Calculated properties

When the etch step (*O)SiF3 + HF(g) → *OH + SiF4(g) (HF breaking the last Si-O back bond; once the site has reacted with 2 HF) on α-quartz SiO2(10-10) with 7.6 × 10¹⁴ vicinal silanols cm⁻² (in-plane cell area of 1.31 nm²) is calculated with RPBE//r²SCAN+rVV10 (remark: r2SCAN+rVV10 missed its lab check on barriers), the reaction barrier measured from the adsorbed initial state is 1.49 eV, the energy of the transition state with respect to the infinitely separated reactants is 1.22 eV and the backward barrier from the surface-bound products is 1.59 eV.
We ran RPBE//r²SCAN+rVV10 on the reaction N-SiH2(NEt2)* + NH2 → N-SiH(NH2)(NEt2)* + H (ligand's substitution by a radical; following N-H* + SiH2(NEt2)2 → N-SiH2(NEt2)* + HNEt2; the grafted Si is bonded to one NH of the surface) on β-Si3N4(0001) with mixed NH2 (6.0 per nm²) and NH (6.0 per nm²) termination (surface supercell of 1.50 nm²) (remark: not checked against measurements; a barrierless path may exist; a higher saddle may lie on the way; a lower path may exist; an electron probably moves on adsorption; the surface has already gained unpaired spins) and found that its activation energy with respect to the adsorbed reactant is 0.35 eV.